Lu₂Mo₄O₁₅ in P2₁/c, No. 14
functional: G0W0 from r2SCAN, before the exciton
computed QP gap E_g (G₀W₀, no e–h interaction): 5.66 eV

ordered Sc₀.₅In₀.₅N in Pmc2₁, No. 26
functional: G0W0 from r2SCAN, before the exciton
computed QP gap E_g (G₀W₀, no e–h interaction): 2.78 eV

Hg₂ZnTe₃ in Cc, No. 9
functional: G0W0 from r2SCAN, before the exciton
computed QP gap E_g (G₀W₀, no e–h interaction): 0.49 eV

barium holmium tantalate in I4/m, No. 87
functional: G0W0 from r2SCAN, before the exciton
remark: 4f levels left out
computed QP gap E_g (G₀W₀, no e–h interaction): 5.61 eV

ordered Mg₀.₂₅Zn₀.₇₅Se in I4̄2m, No. 121
functional: G0W0 from r2SCAN, before the exciton
computed QP gap E_g (G₀W₀, no e–h interaction): 3.15 eV

Rb2GeP2 in Ibam
functional: G0W0 from r2SCAN, before the exciton
computed QP gap E_g (G₀W₀, no e–h interaction): 2.37 eV

lead metagermanate in R3̄, No. 148
functional: G0W0 from r2SCAN, before the exciton
computed QP gap E_g (G₀W₀, no e–h interaction): 4.74 eV

KTaOBr4 in C2
functional: G0W0 from r2SCAN, before the exciton
computed QP gap E_g (G₀W₀, no e–h interaction): 4.36 eV

Mg₂HgZnS₄ in Pmn2₁, No. 31
functional: G0W0 from r2SCAN, before the exciton
computed QP gap E_g (G₀W₀, no e–h interaction): 3.35 eV

SrGa₂Sb₂O₇ in R32, No. 155
functional: G0W0 from r2SCAN, before the exciton
computed QP gap E_g (G₀W₀, no e–h interaction): 5.52 eV

wolframite-type indium orthoniobate
functional: G0W0 from r2SCAN, before the exciton
computed QP gap E_g (G₀W₀, no e–h interaction): 5.13 eV

CuPt-ordered InGaP2 in R3m
functional: G0W0 from r2SCAN, before the exciton
computed QP gap E_g (G₀W₀, no e–h interaction): 1.59 eV

Li2TeO4 in P21/c
functional: G0W0 from r2SCAN, before the exciton
computed QP gap E_g (G₀W₀, no e–h interaction): 5.30 eV

LiTl₃Mo₂O₈ in P6₃mc, No. 186
functional: G0W0 from r2SCAN, before the exciton
computed QP gap E_g (G₀W₀, no e–h interaction): 5.78 eV

ordered Ga₀.₅Al₀.₅Sb in R3m, No. 160
functional: G0W0 from r2SCAN, before the exciton
computed QP gap E_g (G₀W₀, no e–h interaction): 1.09 eV

AcAlO₃ in Pm3̄m, No. 221
functional: G0W0 from r2SCAN, before the exciton
computed QP gap E_g (G₀W₀, no e–h interaction): 6.25 eV

CdIn2GeN4 in I-42m
functional: G0W0 from r2SCAN, before the exciton
computed QP gap E_g (G₀W₀, no e–h interaction): 1.07 eV

BaZr(BO3)2 in R-3c
functional: G0W0 from r2SCAN, before the exciton
computed QP gap E_g (G₀W₀, no e–h interaction): 7.15 eV

BaO₃ in Aea2, No. 41
functional: G0W0 from r2SCAN, before the exciton
computed QP gap E_g (G₀W₀, no e–h interaction): 5.72 eV

ordered Mg₀.₂₅Cd₀.₇₅S in P4̄3m, No. 215
functional: G0W0 from r2SCAN, before the exciton
computed QP gap E_g (G₀W₀, no e–h interaction): 3.07 eV

Tm(SeO₃)F in P2₁/c, No. 14
functional: G0W0 from r2SCAN, before the exciton
remark: 4f levels left out
computed QP gap E_g (G₀W₀, no e–h interaction): 6.97 eV